Computed values

Compound & Space group & Method & DD-r2SCANH minimum direct gap minus fundamental gap [eV] \\
\hline
SiN & Pbca, orthorhombic & DD-r2SCANH & 0.00 \\
chalcopyrite LiGaTe₂ & - & DD-r2SCANH with spin-orbit coupling & 0.13 \\
MgHg2ZnS4 & P-4m2 & DD-r2SCANH with spin-orbit coupling & 0.00 \\
Li₂MgTiO₄ & I-4, tetragonal & DD-r2SCANH & 0.31 \\
Mg₃WO₆ & R3, rhombohedral & DD-r2SCANH with spin-orbit coupling & 0.14 \\
Au₂O₃ & Fdd2, orthorhombic & DD-r2SCANH with spin-orbit coupling & 0.24 \\
NaGeSbO₅ & C2/c, monoclinic & DD-r2SCANH with spin-orbit coupling & 0.00 \\
Ac₂NbO₄N & Pnma, orthorhombic & DD-r2SCANH with spin-orbit coupling & 0.11 \\
ordered Ga₀.₅Al₀.₅Cl₂ & P4/n, tetragonal & DD-r2SCANH with spin-orbit coupling & 0.15 \\
AlSeCl & P2₁/m, monoclinic & DD-r2SCANH with spin-orbit coupling & 0.00 \\
BiAsO₃ & P2₁/m, monoclinic & DD-r2SCANH with spin-orbit coupling & 0.08 \\
Zr₃SiO₈ & I-42m, tetragonal & DD-r2SCANH with spin-orbit coupling & 0.19 \\
Nowotny–Juza LiZnN & - & DD-r2SCANH with spin-orbit coupling & 0.00 \\
KLi₂SbS₄ & I-42m, tetragonal & DD-r2SCANH with spin-orbit coupling & 0.00 \\
Zr₃SnO₈ & P2, monoclinic & DD-r2SCANH with spin-orbit coupling & 0.12 \\
CdInGaS₄ & R3m, rhombohedral & DD-r2SCANH with spin-orbit coupling & 0.00 \\
ScOI & P4/nmm & DD-r2SCANH with spin-orbit coupling & 0.40 \\
CaMgGe2O6 & C2/c & DD-r2SCANH with spin-orbit coupling & 0.11 \\
BaTaVO6 & Pc & DD-r2SCANH with spin-orbit coupling & 0.14 \\
ordered Sn₀.₅Si₀.₅O₂ & I4₁/a, tetragonal & DD-r2SCANH with spin-orbit coupling & 0.06 \\
RbTlC₄O₄ & C2/m, monoclinic & DD-r2SCANH with spin-orbit coupling & 0.13 \\
LiBC & P63/mmc & DD-r2SCANH & 0.34 \\
LaCuZnAs2 & P3m1 & DD-r2SCANH with spin-orbit coupling & 0.56 \\
Li₅TaO₅ & C2/m, monoclinic & DD-r2SCANH with spin-orbit coupling & 0.07 \\